Task: estimate the DD-RSH-CAM result for Ir on Ge's site in GeSi3 in P-4m2 (an ordered alloy) (remark: spin-orbit coupling matters here, and is left out; less sure for a partly filled d or f shell; this method missed its lab check).
Answer: trap depth Ec − Et (0/-1) 0.12 eV

Task: estimate the HSE06 result for self-trapped holes (a peroxide at charge +2) in amorphous Ga-Zn oxide (Ga:Zn = 1:1) (on atoms within a few Å of an O site at the top of the valence band, originally bonded to Ga at 1.85 Å, Zn at 1.92 Å, Zn at 2.04 Å) (remark: a learned potential made the glass; not checked against measurements, and a related check on crystals missed; a single hole may be bound too weakly; one site in one model; a lower form of another sort isn't counted).
Answer: trap depth Ec − Et (+2/+1) 1.35 eV, trap depth Ec − Et (+1/0) 2.78 eV, trap level Et − Ev (+2/+1) 1.79 eV and trap level Et − Ev (+1/0) 0.36 eV